cubic Mg₃Ca (space group Pm-3m, #221) by DFT-PBEsol => Hill-averaged Poisson ratio 0.266, polycrystalline longitudinal sound velocity 5.503 km/s, polycrystalline shear wave velocity 3.108 km/s, Debye temperature from elastic constants 345.6 K
hexagonal La₂InCuSi₂ (space group P-6m2, #187) by DFT-PBEsol => Hill-averaged Poisson ratio 0.247, polycrystalline longitudinal sound velocity 4.787 km/s, polycrystalline shear wave velocity 2.773 km/s, Debye temperature from elastic constants 323.5 K
MgCd3Se4 (space group P-43m) by DFT-PBEsol => Hill-averaged Poisson ratio 0.364, polycrystalline longitudinal sound velocity 3.742 km/s, polycrystalline shear wave velocity 1.729 km/s, Debye temperature from elastic constants 191.6 K
tetragonal AlSbO₄ (space group I-4, #82) by DFT-PBEsol (remark: doubtful: two programs disagree under PBEsol) => Hill-averaged Poisson ratio 0.219
cubic Sc₆Al₂CO (space group Fm-3m, #225) by DFT-PBEsol => Hill-averaged Poisson ratio 0.190, polycrystalline longitudinal sound velocity 8.008 km/s, polycrystalline shear wave velocity 4.953 km/s, Debye temperature from elastic constants 632.0 K
Mg2FeH6 (space group Fm-3m), at 20 GPa by DFT-PBEsol => Hill-averaged Poisson ratio 0.250, polycrystalline longitudinal sound velocity 9.076 km/s, polycrystalline shear wave velocity 5.238 km/s, Debye temperature from elastic constants 954.8 K
ZrRuNiZn (space group Pmmm) by DFT-PBEsol => Hill-averaged Poisson ratio 0.320, polycrystalline longitudinal sound velocity 5.521 km/s, polycrystalline shear wave velocity 2.840 km/s, Debye temperature from elastic constants 390.9 K
cubic Ni₂AuAg (space group Fm-3m, #225) by DFT-HSE06 (remark: doubtful) => Hill-averaged Poisson ratio 0.262
cubic Ba₂LaAsO₆ (space group Fm-3m, #225) by DFT-PBEsol => Hill-averaged Poisson ratio 0.302, polycrystalline longitudinal sound velocity 5.842 km/s, polycrystalline shear wave velocity 3.109 km/s, Debye temperature from elastic constants 421.1 K
orthorhombic W₂CuPt (space group Pmmm, #47) by DFT-PBEsol => Hill-averaged Poisson ratio 0.358, polycrystalline longitudinal sound velocity 4.730 km/s, polycrystalline shear wave velocity 2.224 km/s, Debye temperature from elastic constants 306.5 K
cubic RbTaF₆ (space group Fm-3m, #225) by DFT (LDA) => Hill-averaged Poisson ratio 0.379
B2 ScRu by DFT-PBEsol => Hill-averaged Poisson ratio 0.335, polycrystalline longitudinal sound velocity 5.534 km/s, polycrystalline shear wave velocity 2.759 km/s, Debye temperature from elastic constants 366.9 K